compound  space group  functional  highest LO frequency of the IR-active modes [cm-1]
monoclinic Ag2HgSiSe2S2  C2  r2SCAN meta-GGA  524
orthorhombic TeO2  Pnma  r2SCAN and r2SCAN+rVV10  807
olivine-type Ca2SiS4  -  r2SCAN meta-GGA  575
monoclinic ZnZrNb2O8  P2  r2SCAN meta-GGA  840
SrV2O(PO4)2  Pnma  r2SCAN+U and HSE06  1250
iridarsenite (IrAs2)  -  r2SCAN meta-GGA  304
monoclinic BaSr4O5  C2/m  r2SCAN meta-GGA  465
orthorhombic MgAl4S7  Pmn2_1  r2SCAN meta-GGA  534
trigonal CaAg2S2  P-3m1  r2SCAN meta-GGA  293
Mg2CdSe3  Cc  r2SCAN and r2SCAN+rVV10  327
monoclinic Ba2CaB2S6  C2/m  r2SCAN meta-GGA  888
NaSrCrF6  P21/c  r2SCAN+U and HSE06  629